Calculated properties

Q: What does r2SCAN ΔSCF give for an In atom (with a share of the trapped electrons; neighbours O at 2.15, 2.17 and 2.22 Å; nearest metal In at 2.98 Å; 1.74 Å from the defect) at an O vacancy holding one H (charge -1; as H on metal; the missing O was bonded to 4 In; nearest metals In at 1.7 Å, In at 1.9 Å, In at 2.6 Å, In at 2.6 Å and In at 4.0 Å) in amorphous In-Ga-Zn oxide (In:Ga:Zn = 10:1:1) (remark: not checked against measurements; a learned potential made the glass; it may ionize in a larger cell; metals trap two of the electrons, and in HSE06 such forms are almost never as stable as charge +1; without the cell's charged background, about 0.2 eV higher per unit of positive charge)?
A: The In 3d core-level binding energy shift relative to the In average in the defect-free film is -0.10 eV.